Calculated properties

With PBEsol on r2SCAN+rVV10 geometries, we obtain for substitutional La_Hf defect at the (110) 180° domain wall of Pca2_1 Hf0.5Zr0.5O2 (with the tetragonal pattern reversed and the polar layers in register, cations ordered in planes that alternate along c, charge -1, defect at (0, 0, 0) of the non-polar parent's cell, one defect per 74 Å² of wall) (remark: not checked against measurements; uncorrected for its images' field, which can attract the wall) a size of its energy difference between the two domains of 0.001 eV.